Simulation summary

Li2La4Pd3Pt3 in I4/mmm was studied in optB88-vdW, where its density of electronic states g(E) within roughly 0.4 eV on either side of the Fermi level equals 0.412 states/eV per atom.
Within DFT (LDA), SrAg6F8 in R-3 (remark: doubtful: it includes the strain energy of another functional's geometry) is found to have a formation enthalpy of -1.75 eV per atom.
ScAl3N4 in Pm (+2% equibiaxial strain in (100)) was studied in DD-RSH-CAM, where its computed energy gap equals 5.06 eV.
NbNiSn in F-43m (4.5 GPa) was studied in DFT-HSE06, where its density of electronic states g(E) within roughly 0.2 eV on either side of the Fermi level equals 0.714 states/eV per atom and its avg. Fermi velocity vF equals 3.634 10⁵ m/s.
PtAl in Pnma was studied in DFT (LDA), where its density of electronic states g(E) within roughly 0.4 eV on either side of the Fermi level equals 0.308 states/eV per atom.
Cu2MnZrTe4 in Fmm2 was studied in DFT-HSE06, where its magnetization M equals 0.00 μ_B/atom.
Within DFT-PBEsol, Na2AsPS4 in P1 (+1% uniaxial strain along [001]) is found to have a lowest zone-centre optic mode frequency (negative when imaginary) of 56.58 1/cm, an orientationally averaged electronic relative permittivity εr,∞ of 5.730 and a polarization-averaged long-wavelength refractive index of 2.394.
CrGa2S4 in P-3m1 (-1.5% equibiaxial strain in (0001)) was studied in PBEsol+DMFT, where its largest long-lived d-shell local moment in the paramagnetic state equals 3.828 μ_B and its maximum short-time (τ = 0) d-shell moment equals 3.960 μ_B.
Within HISS, B2 CoAl ([110]–[001] shear strain: +1.2%) is found to have a computed energy gap of 0.00 eV. Experiment gives unstrained CoAl (Pm-3m) a band gap of 0 eV (metallic, no gap).
Within BLYP, VPd2Al in Fm-3m (remark: not the ground state; doubtful: it includes the strain energy of another functional's geometry) is found to have a formation enthalpy of -0.44 eV per atom.
Ba2TiMnSe6 in P-3m1 (+2.25% biaxial strain in the (0001) plane) was studied in DFT-r2SCAN (remark: not the ground state), where its density of electronic states g(E) within roughly 0.2 eV on either side of the Fermi level equals 0.188 states/eV per atom, its spin polarization near the Fermi level equals 28.19 %, its max. atomic spin moment ms equals 3.278 μ_B, its energy relative to the unstrained structure equals 7.141 meV atom⁻¹ and its average in-plane normal stress (+ tensile, − compressive) equals 1.872 GPa.
Within PBEsol+SOC, BaLaAg2Sn2 in P-3m1 is found to have a density of electronic states g(E) within roughly 0.2 eV on either side of the Fermi level of 0.403 states/eV per atom.
SrYPt2 in Amm2 was studied in SCAN+rVV10, where its computed energy gap equals 0.00 eV.
Ti2C in Pnnm (same cell size and shape as Sc2C) was studied in DFT-HSE06, where its computed energy gap equals 0.00 eV.
WCu4Al3 in I4/mmm was studied in r²SCAN+rVV10, where its volume per atom equals 13.0 Å3/atom.
Within DFT (LDA), CaOBr in C2/m is found to have a lowest zone-centre optic mode frequency (negative when imaginary) of 68.25 1/cm.
Within MACE-MPA-0 (machine-learned potential), LuZrTi2P2 in I4mm (+1.5% biaxial strain in the (001) plane) is found to have a volume per atom of 17.6 Å3/atom.
Within DFT-HSE06, AgAl4 in P-6m2 is found to have a density of electronic states g(E) within roughly 0.2 eV on either side of the Fermi level of 0.310 states/eV per atom.
HfSiC2 in Pmc2_1 (-1.2% equibiaxial strain in (001)) was studied in DFT-PBEsol, where its lowest zone-centre optic mode frequency (negative when imaginary) equals 69.96 1/cm.
Within SevenNet-0 (machine-learned potential), Sc2CS in R3m is found to have a volume per atom of 15.2 Å3/atom.
Within DFT-PBEsol, Mg2Zn2STe3 in Cm is found to have a computed energy gap of 1.06 eV.
HfZr2Ti6CN2 in Cm was studied in AM05, where its formation enthalpy equals -0.95 eV per atom.
Within MACE-MPA-0 (machine-learned potential), Co4Al3Ge in P4/mmm (-1% biaxial strain in the (001) plane) is found to have an energy relative to the unstrained structure of 2.170 meV atom⁻¹ and an average in-plane normal stress (+ tensile, − compressive) of -2.975 GPa.
Within GW (G₀W₀@r²SCAN), Na4KI5 in Immm is found to have a computed energy gap of 5.92 eV.